First-principles data

C25H30Cl2FeN6O8 [P1]
functional: HSE06 hybrid DFT
calculated smallest valence-to-conduction band separation at the same k-point: 3.75 eV
calculated energy gap including spin-orbit interaction: 3.66 eV

AcBiCaTe [R3m]
functional: HSE06 hybrid DFT
calculated smallest valence-to-conduction band separation at the same k-point: 1.45 eV
calculated energy gap including spin-orbit interaction: 0.28 eV
calculated spin-orbit-corrected direct band-gap energy: 1.02 eV

Cu4O17P4SrTi [P4212]
functional: HSE06 hybrid DFT
calculated smallest valence-to-conduction band separation at the same k-point: 4.27 eV

MnTiO4 [Cccm]
functional: HSE06 hybrid DFT
calculated smallest valence-to-conduction band separation at the same k-point: 3.25 eV

AsMg2MnO6 [P1]
functional: HSE06 hybrid DFT
calculated smallest valence-to-conduction band separation at the same k-point: 2.81 eV

Ba6ZrS8 [Fm-3m]
functional: r²SCAN+rVV10
calculated smallest valence-to-conduction band separation at the same k-point: 2.55 eV

B2Eu2MgO6 [C2/m]
functional: HSE06 hybrid DFT
calculated smallest valence-to-conduction band separation at the same k-point: 2.66 eV

BiHfKO6Sr [F-43m]
functional: r2SCAN meta-GGA
calculated smallest valence-to-conduction band separation at the same k-point: 2.20 eV
calculated energy gap including spin-orbit interaction: 2.19 eV